First-principles data

Within ωB97X-D3(BJ), the transition structure for gas-phase silyl-group transfer between GaF3 and SiHCl3 to form Ga(SiCl3)F2 and HF (singlet-state reaction) is found to have a Ga-F distance (breaking bond) of 1.95 Å, an order of the breaking gallium-fluorine bond from Mayer analysis of 0.53, a H-Si distance (breaking bond) of 1.88 Å, an order of the breaking hydrogen-silicon bond from Mayer analysis of 0.40, a Ga-Si distance (forming bond) of 2.60 Å and a forming-bond Ga-Si Mayer BO of 0.43.